crystal, system, functional, remark, result
"hydroxylated (-111) surface of monoclinic HfO2 with terminal and bridging OH coverages of 2.3 and 2.3 nm⁻², respectively", "reaction MoCl5 → MoCl4* + Cl*, 1.31 nm² periodic slab, gas held at 10 Pa", transition-state theory on rev-vdW-DF2//r2SCAN+rVV10, "this method missed its lab check on sticking probabilities; a higher saddle may lie on the way; an unconfirmed saddle; from a constrained structure, not a true saddle; includes a rearrangement of the surface; other bonds change too; the saddle covers only part of the step; the saddle may be that of another motion", "Arrhenius activation energy of the reaction from the adsorbed state (250 °C) 0.31 eV; log10 of the rate constant of the reaction from the adsorbed state in s⁻¹ (250 °C) 9.7; log10 of the forward rate per site in s⁻¹, ignoring the reverse reaction (250 °C) 4.1"
pristine (100) surface of TiN, "reaction Ru(tmm)(CO)3 → Ru(tmm)(CO)2* + CO* (Ru(tmm)(CO)3 = tricarbonyl(trimethylenemethane)ruthenium) at a full inhibitor layer of p-toluidine (bound by toluidine → C7H8N* + ½ H2; 5.6 per nm²), less one molecule per cell,, 1.78 nm² periodic slab, gas held at 10 Pa", transition-state theory on r2SCAN+rVV10, "not checked against measurements; from a constrained structure, not a true saddle; its electronic state is in doubt; the final products' energy is unknown; with estimated vibrations", "log10 of the net rate per site in s⁻¹, ignoring competing reactions (150 °C) -52.2; log10 of the net rate per site in s⁻¹, ignoring competing reactions (250 °C) -42.7; log10 of the net rate per site in s⁻¹, ignoring competing reactions (350 °C) -36.2"